DFT results

low-density amorphous structure of InGaZnO₄ at 5.53 grams per cubic centimetre, In atom (neighbours O at 2.06, 2.08, 2.12, 2.21, 2.34 and 2.44 Å; nearest metal Ga at 3.06 Å; 2.89 Å from the defect) at interstitial H (charge 0; as H on metal; nearest metals Zn at 1.8 Å, In at 2.4 Å, Zn at 2.5 Å, In at 2.9 Å and Ga at 3.2 Å) by LAK on r2SCAN geometries (remark: a learned potential made the glass; this form is never the stable one in HSE06) → l = 0 component of the spin population in the atom's PAW augmentation sphere -0.001 electrons, p-orbital spin population in the atom's PAW sphere -0.001 electrons, d spin density integrated over the atom's PAW sphere 0.000 electrons